{"formula": "zinc-blende ZnSe", "sg": "F-43m", "case": "Cl on Se's site next to a vacancy of Zn, charge -1, atom: Cl with 3 Zn at 2.47 to 2.48 Å, part of the defect", "xc": "HSE06 ΔSCF on r2SCAN geometries", "remark": "such values missed their lab check, which had only other elements", "ΔEB(Cl 2p) relative to Cl_Se (q = +1) [eV]": -0.82}